First-principles data

wurtzite GaN in P63mc, B on Ga's site next to Sc on Ga's site, charge +1, spin 1/2, about Cs symmetry, nucleus: Ga with 4 N at 1.94 to 1.95 Å, 3.49 Å from the atom with the most spin / DD-PBE0 on HSE06 geometries (remark: the isotropic part lacks core polarization) / isotropic ⁶⁹Ga hyperfine coupling a -9.60 MHz / axial ⁶⁹Ga hyperfine coupling b (A∥ = a + 2b) 0.47 MHz